* hydroxylated monoclinic HfO2(-111) surface (2.3 terminal OH/nm², 2.3 bridging OH/nm²), intact adsorbed Co(CO)3(NO), coverage 0.76 per nm²: r²SCAN on r²SCAN+rVV10 geometries (remark: a bond of the surface opens) ΔVL on adsorption with respect to the adsorbate-free substrate 0.32 eV
* zincblende InP, H–vacancy complex (H_i–V_In), charge -1, spin 1/2, about Cs symmetry, nucleus: P with 3 In at 2.51 to 2.53 Å, 4.04 Å from the atom with the most spin, mean of 2 alike: PBEsol on HSE06 geometries integrated spin magnetization in the atom's Voronoi volume 0.037 electrons
* α-cristobalite SiO2(101) with 4.9 single silanols per nm², reaction Zr-O-H* + Zr(NMe2)4 → Zr-O-Zr(NMe2)3* + HNMe2 (next cycle's ligand exchange; following O-H* + ZrCl4 → O-ZrCl3* + HCl and then O-ZrCl3* + H2O → O-ZrCl2(OH)* + HCl and then O-ZrCl2(OH)* + H2O → O-ZrCl(OH)2* + HCl and then O-ZrCl(OH)2* + H2O → O-Zr(OH)3* + HCl; the grafted Zr is bonded to one O and one OH of the surface), 1.63 nm² cell: r²SCAN+rVV10 (remark: not checked against measurements) reactant adsorption energy (negative if bound) -2.16 eV, final-state energy with the by-product desorbed, referenced to the isolated reactants -1.64 eV, energy of the separated products relative to the separated reactants for the best site identified -1.80 eV, energy change on going from infinitely separated reactants to surface-bound products, before any desorb -3.03 eV, volatile by-product desorption energy 1.39 eV
* zincblende CdTe (F-43m), Sc-on-Cd substitution: HSE06 (remark: a further charge may be stable; this method missed its lab check) maximum stable charge state, q_max 1 e, lower limit of the stable charge states 0.00 e
* Si3Ge (P-4m2) doped with arsenic to 3.8×10²⁰ cm⁻³ (1.04% of the silicon sites), ordered alloy, periodic array of neutral dopants, site beside 2 Si and 2 Ge, at the undoped r2SCAN lattice, site symmetry mm2, no spin-orbit coupling: TASK on r²SCAN geometries (remark: the same calculation in HSE06 missed its lab check; another form is close in energy, and other methods may prefer it) calculated change in E_g on adding as many electrons to the undoped host in jellium -0.014 eV
* the gas-phase dissociative electron attachment e⁻ + AsCl2(hmds) → AsCl(hmds)⁻ + Cl, hmds: bis(trimethylsilyl)amido: ωB97M-V//ωB97X-D3(BJ) (remark: not checked against measurements) reaction threshold energy from thermochemistry at 0 K 1.61 eV
* a-In-Ga-O (cation ratio In:Ga = 1:1), O atom (of a hydroxyl; neighbours In at 2.12 Å (which has 6 O), In at 2.12 Å (5 O), In at 2.64 Å (6 O); H at 0.972 Å; 0.97 Å from the defect) at two interstitial H from a split H2 (charge 0; as one H on metal and a hydroxyl; the metals nearest to either H are In at 1.8 Å, Ga at 2.3 Å, In at 2.7 Å, In at 2.7 Å and In at 2.8 Å): HSE06 ΔSCF on r²SCAN geometries (remark: a learned potential made the glass) O 1s core-level binding energy shift relative to the O average in the defect-free film 1.27 eV
* H-transfer step from adsorbed CH3COH to the Pt(111) surface, CH3COH* → CH3CO* + H*: RPBE//rev-vdW-DF2 (remark: not checked against measurements) reaction energy E_rxn, non-interacting separate adsorbates -0.03 eV
* amorphous phase of In-Ga-Zn-O with 2:1:2 cation stoichiometry, O atom (bonded to 2 In, 1 Ga and 1 Zn; 3.91 Å from the defect) at interstitial H (charge +1; as a hydroxyl; nearest metals In at 2.6 Å, Zn at 2.7 Å, In at 2.7 Å, Ga at 2.7 Å and In at 3.0 Å): r2SCAN (remark: such values missed their lab check; a learned potential made the glass) NQCC C_Q for ¹⁷O -2.82 MHz, electric-field-gradient (EFG) asymmetry η 0.73
* diamond cubic Si (Fd-3m), Mn–Ga complex (Mn_i–Ga_Si), charge +1, spin 5/2, about C3v symmetry, nucleus: Mn with 1 Ga at 2.47 Å and 9 Si at 2.52 to 2.82 Å, part of the defect and with the most spin: HSE06 integrated spin magnetization in the atom's Voronoi volume 4.214 electrons, site-projected net spin of s character (PAW sphere) 0.029 electrons, p-orbital spin population in the atom's PAW sphere 0.031 electrons, N_d↑ − N_d↓ in the atom's PAW sphere 4.031 electrons
* rutile O2Ti (P42/mnm), Au-on-Ti substitution, net spin 1 μB at charge 0 and 0 μB at charge -1, in a metastable form at charge 0 and -1: DD-r²SCAN + one-dimensional multiphonon theory with HSE06 coupling (remark: one charge is never the lowest (negative U); depends on the cell's size; the host also self-traps holes; a lower state was found; from an extrapolated curve; other routes probably dominate; depends on where the coupling is taken; such values missed their lab check badly, and real capture can be far faster) direct nonradiative multiphonon hole capture cross section at T = 300 K, initial charge state -1 6.7e-22 cm²
* β-Ga2O3, Ti–Be complex (Ti_Ga–Be_Ga), charge 0, on the Ga site with 4 O at 1.84 to 1.87 Å and the Ga site with 6 O at 1.94 to 2.08 Å: r2SCAN q_Bader(O) for one atom 2.9 Å from the defect center -1.42 e, mean QTAIM charge q(O) of 2 atoms 3.1 Å from the centre of the defect -1.31 e, q_Bader(Ga) for one atom 3.8 Å from the defect center 1.91 e, q_Bader(O) for one atom 3.8 Å from the defect center -1.31 e, q_Bader(Ga) for one atom 3.9 Å from the defect center 1.91 e, q_Bader(Ga) for one atom 4.1 Å from the defect center 1.99 e
* layer-ordered wurtzite AlN with all dopants in every second basal plane (Mg on 25% and Hf on 25% of all cation sites), stress-free, Al24Mg12Hf12N48 cell, uniform polarization reversal through the layered hexagonal structure: LDA (remark: not checked against measurements) ferroelectric switching barrier 28.2 meV per formula unit, energy of the polarization-reversed state with respect to the starting state, for a fixed dopant arrangement 0.0 meV per formula unit, c-axis spontaneous polarization, half the polarization change on switching 112.2 μC/cm²
* gaseous MoO2Cl(OMe), name: chloro(methoxo)dioxomolybdenum: binary-encounter-Bethe (BEB) theory on Hartree-Fock orbitals with an ωB97M-V threshold (remark: not checked against measurements) total ionisation cross section σ_ion for 12 eV electrons 0.0434 Å², total ionisation cross section σ_ion for 15 eV electrons 0.652 Å²
* MoF6* → MoF5* + F* on Mo(110) precovered with 14.3 Al/nm², 1.12 nm² cell: rev-vdW-DF2 (remark: this method missed its lab check on clean surfaces' barriers; the saddle is mainly another motion than the bond's breaking; the clean surface's value is doubtful; it binds differently on the clean surface) coverage-induced shift of the transition-state energy from its clean-surface value, both relative to the gas phase -1.34 eV
* β-Si3N4(0001) with 6.0 NH2 and 6.0 NH per nm², reaction N-SiH2Me* + NH3 → N-SiHMe(NH2)* + H2 (co-reactant's ligand exchange; following N-H* + SiH3Me → N-SiH2Me* + H2; the grafted Si is bonded to one NH of the surface), 1.50 nm² cell: transition-state theory on HSE06-D3(BJ)//r²SCAN+rVV10 with a ωB97M-V cluster correction (remark: r2SCAN+rVV10 missed its lab check on barriers) log10 of the first-order rate constant in s⁻¹ for barrier crossing from the adsorbed state at 300 °C -2.9, log10 of the first-order rate constant in s⁻¹ for barrier crossing from the adsorbed state at 400 °C -0.8
* wurtzite AlN, vacancy–Mg complex (V_Al–Mg_Al), net spin 2 μB at charge 0 and 3 μB at charge -1: HISS (remark: the spin is unsure; may be a broken-symmetry spin state) offset ΔQ of the potential energy curve minima for charge states 0 and -1 1.26 amu^½ Å, largest atomic displacement between the 0 and -1 charge states 0.14 Å
* amorphous phase of In-Ga-Zn-O with 1:1:2 cation stoichiometry, Zn atom (bonded to 4 O; 2.96 Å from the defect) at interstitial H (charge +1; as a hydroxyl; nearest metals Zn at 2.4 Å, In at 2.6 Å, In at 2.7 Å, Zn at 2.9 Å and Zn at 3.0 Å): r2SCAN (remark: such values missed their lab check; a learned potential made the glass) ⁶⁷Zn NQCC (C_Q) 40.4 MHz, electric-field-gradient (EFG) asymmetry η 0.28
* zircon-type HfO4Si, interstitial In diffusion, path: the lowest for long-range travel along one line, charge +1: HSE06 (remark: a rival form or path lies close; not checked against measurements) minimum eigenvalue of ΔP_ij = P_ij(saddle) − ⟨P_ij(ground state)⟩, averaged over orientations, P being the elastic dipole tensor (positive for expansion) -1.0 eV, ΔP_2 (ΔP_1 ≤ ΔP_2 ≤ ΔP_3), principal values of the saddle-point elastic dipole minus the orientation-averaged ground-state dipole, positive = expansive -0.5 eV, largest eigenvalue of ΔP_ij = P_ij(saddle) − ⟨P_ij(ground state)⟩ averaged over orientations (positive for lattice expansion) 2.1 eV
* O_i near the a-HfO2/a-In2O3 interface, 1.0 Å into the amorphous In2O3 from interface 1, bonded to 1 Hf + 2 In at charge +2, bonded to 2 Hf + 2 In at charge -2: HSE06 (remark: one site in one model; a metastable level; the glass itself may hold the carrier; the defect moves or rebonds away from this site; not converged with the cell's size; this method missed its lab check; includes rebonding) vertical trap level E_T − E_V(a-In2O3) for charge +1 → +2 -0.05 eV, relaxation energy after the vertical transition from charge +1 to +2 1.81 eV, total mass-weighted displacement, +2/+1 18.8 amu^½ Å
* amorphous phase of In-Ga-Zn-O with 1:3:6 cation stoichiometry, O atom (bonded to 1 Ga and 3 Zn; 3.04 Å from the defect) at an O vacancy holding two H (charge 0; as two H on metals; the missing O was bonded to 4 Zn; nearest metals Zn at 1.8 Å, Zn at 2.1 Å, Zn at 2.4 Å, Zn at 2.8 Å and Ga at 3.4 Å): LAK on r²SCAN geometries (remark: such values missed their lab check; a learned potential made the glass) NQCC C_Q for ¹⁷O 3.94 MHz
* H2* → 2 H* on the (111) facet of NiSi, Ni/Si-terminated and precovered with 6.9 Cl per nm², 1.16 nm² cell: RPBE//rev-vdW-DF2 (remark: DFT didn't follow the whole path; it binds differently on the clean surface) coverage-induced shift of the transition-state energy from its clean-surface value, both relative to the gas phase 0.53 eV
* rs-CaO (16-f.u. supercell, 8 Ca replaced with Be), one quasi-random cell, stress-free, space group P1, pseudocubic axes a ≤ b ≤ c: LDA (remark: the same calculation in r2SCAN+rVV10 missed its lab check; the rock-salt cell is probably only metastable; the rock-salt cell is partly reconstructed) soft-mode frequency along the a axis 124 cm-1, wavenumber of the soft transverse optical phonon polarised along b 267 cm-1, c-axis soft-mode frequency 124 cm-1, soft-mode fraction of the ionic dielectric tensor component ε_ion,aa 0.11, fractional soft-mode contribution to ε_ion along b 0.15, fractional soft-mode contribution to ε_ion along c 0.09
* monoclinic O2Zr (P21/c), Mg–Ge complex (Mg_Zr–Ge_Zr), charge -1, spin 1/2, about C1 symmetry, nucleus: Zr with 7 O at 2.04 to 2.29 Å, 6.69 Å from the atom with the most spin: PBEsol on HSE06 geometries (remark: this charge is never the stable one; the isotropic part is numerically unsure by about 3 MHz; the isotropic part lacks core polarization) a_iso(⁹¹Zr) -1.53 MHz
* YAG (Y3Al5O12) (Ia-3d), interstitial Li: r2SCAN Bader charge of the Li atom in charge state +1 0.86 e
* perovskite SrHfO3 with 1 La and 1 K for Sr per 8 formula units, lowest arrangement found, stress-free, space group Pm, pseudocubic axes a ≤ b ≤ c, single domain at 0 K and fixed strain: r²SCAN+rVV10 with PBEsol's Born charges and ε∞ (remark: this method missed its lab check) ⟨ε_s⟩ 27.3, a-axis static dielectric constant 27.2, static relative permittivity along the b axis 28.8, c-axis static dielectric constant 25.9
* gaseous AlHEt, name: ethylhydridoaluminium: binary-encounter-Bethe (BEB) theory on G0W0 levels//ωB97X-D3(BJ) (remark: not checked against measurements) total ionisation cross section σ_ion for 50 eV electrons 10.2 Å², total ionisation cross section σ_ion for 70 eV electrons 10.3 Å², total ionisation cross section σ_ion for 100 eV electrons 9.66 Å², total ionisation cross section σ_ion for 200 eV electrons 7.24 Å², total ionisation cross section σ_ion for 500 eV electrons 4.06 Å², total ionisation cross section σ_ion for 1000 eV electrons 2.42 Å²
* HfO4Zr (Pc), W–Mg complex (W_Hf–Mg_Hf), polar orthorhombic phase, Hf and Zr in alternate (001) planes, charge 0: r2SCAN (remark: such values missed their lab check) O 1s binding energy shift relative to defect-free bulk in the initial-state approximation (single atom 2.9 Å from the defect centre) -0.35 eV, O 1s binding energy shift relative to defect-free bulk in the initial-state approximation (single atom 3.0 Å from the defect centre) -0.33 eV, O 1s binding energy shift relative to defect-free bulk in the initial-state approximation (single atom 3.2 Å from the defect centre) 0.54 eV, O 1s binding energy shift relative to defect-free bulk in the initial-state approximation (single atom 3.7 Å from the defect centre) 0.86 eV, O 1s binding energy shift relative to defect-free bulk in the initial-state approximation (single atom 3.8 Å from the defect centre) -0.47 eV, initial-state O 1s core-level binding-energy shift relative to the perfect crystal (single atom 3.9 Å from the defect center, lower value of the 2 inequivalent sites at that distance) -0.03 eV
* amorphous phase of In-Ga-Zn-O with 3:2:1 cation stoichiometry, mean spectrum of 8 random O atoms, defect-free, quenched sample 5, 1 eV broadening, energy scale calibrated to ZnO's measured peak: r²SCAN with half a core hole (remark: such values missed their lab check; a learned potential made the glass) onset energy of the oxygen K-edge NEXAFS spectrum at the 0.25 Mb level 531.86 eV, O K-edge XAS centroid (528–548 eV) 538.65 eV, oxygen K-edge absorption peak energy (1st of 3 peaks) 534.4 eV, O K-edge NEXAFS peak energy (2nd peak out of 3) 535.9 eV, energy of the 3rd of 3 peaks in the O K-edge XAS spectrum 537.9 eV
* Al2MgO4 (Fd-3m), brittle cleavage parallel to the (111) crystallographic plane, spinel structure, cut between atomic planes 0.58 Å apart, with Mg outermost on one side and Al on the other: r2SCAN (remark: may depend on the slab's thickness) max. atomic magnetic moment (rigid cleavage, fully separated) 0.38 Bohr magnetons
* Al3Ni2 (P-3m1), Ti diffusing by the vacancy mechanism, on Al's site, paired with a vacancy of Al: r2SCAN (remark: this method missed its lab check; an upper bound) Q at fixed vacancy concentration 0.70 eV
* pristine Ni(111), ordered monolayer of the thiol C8H18S (R-SH → RS* + ½ H2, R = octyl), 5.5 molecules per nm², 2 per cell: rev-vdW-DF2 (remark: this kind of calculation missed its lab check; such changes were mostly too negative) work function change upon coating -1.84 eV